Q: What does GGA-PBEsol give for delafossite YCuO2 (space group R-3m, no. 166) (biaxial ε∥ = +1%, (11-20) plane) (remark: without LO-TO splitting)?
A: The highest optical phonon frequency at Γ is 659 cm⁻¹.